First-principles data

orthorhombic AlSeCl (space group Pnma) by DD-RSH-CAM with spin-orbit coupling -> computed energy gap 5.70 eV
tetragonal LaTe2 (lanthanum ditelluride) (space group P4/nmm) by r²SCAN+rVV10 -> magnetic moment per atom 0.00 μB per atom
KBaI3 (space group R3c) by self-consistent phonons (a learned potential corrected by PBEsol, on DFT's structure as the potential relaxed it when warm) -> atomic volume at 300 K from SCPH with a PBEsol-corrected machine-learning potential 51.48 Å^3/atom, degree of anharmonicity σ at 300 K from SCPH, as relaxed with a machine-learning potential corrected to PBEsol 0.43
monoclinic Cs3RhClF5 (space group C2/m) by r²SCAN+rVV10 -> magnetic moment per atom 0.00 μB per atom
orthorhombic BaCdS2 (space group Pnma) by r²SCAN -> hole effective mass in the heaviest direction 15.97 m_e, splitting between the top two valence bands at the VBM 0.05 eV, minimum vertical separation between the two lowest conduction bands near the CBM 0.27 eV, closest approach in energy of the top valence band to the next lower band around the VBM 0.00 eV
tetragonal AgZn2GaTe4 (space group I-42m) by r²SCAN+rVV10 -> volume 29.1 Å^3/atom
Na2PtBr6 (space group P-3) by r²SCAN+rVV10 -> theoretical density 4.49 g/cm³, E_coh 2.90 eV per atom
orthorhombic CsK2AuO2 (space group Pnnm), temperature: 300 by Boltzmann equation in PET-MAD, on a structure that the potential relaxed and DFT didn't -> average κL at 300 K (MLIP, BTE) 0.79 W/m-K, lattice thermal conductivity along the most conductive direction at 300 K from the Boltzmann transport equation with a machine-learned potential 0.88 W/m-K, κL along the lowest-κ direction at 300 K (MLIP, BTE) 0.73 W/m-K, anisotropy factor κ_lat(max)/κ_lat(min) at T = 300 K from the BTE with MLIP force constants 1.20, isotropic average of κl at 300 K in the absence of isotopic disorder (MLFF-based Boltzmann transport calculation) 0.79 W/m-K, mean ratio of phonon linewidth to phonon frequency at 300 K from the Boltzmann equation with MLIP force constants 5.8 %